{"formula": "hexagonal WTe2", "sg": "P-6m2", "xc": "r2SCAN + SOC", "valence-band spin splitting [meV]": 530, "spin-orbit-induced spin splitting in the conduction band [meV]": 190}
{"formula": "monoclinic CuZrF6", "sg": "C2/m", "xc": "DFT-r2SCAN", "net spin moment [μ_B/atom]": 0.00}
{"formula": "FeAsP", "sg": "Pmn21", "xc": "DFT-r2SCAN", "n(P 3p) per atom summed over filled states": 3.4, "occupied P 3p band center relative to the valence band maximum [eV]": -3.81}
{"formula": "tetragonal Sc4ZrNi5", "sg": "P4/mmm", "xc": "DFT-r2SCAN", "EFG Vzz (Zr) [×10²¹ V/m²]": 0.91, "Zr-site field-gradient asymmetry parameter": 0.00, "magnitude of CQ(Zr) [MHz]": 3.88, "highest NQR transition frequency for Zr [MHz]": 1.17}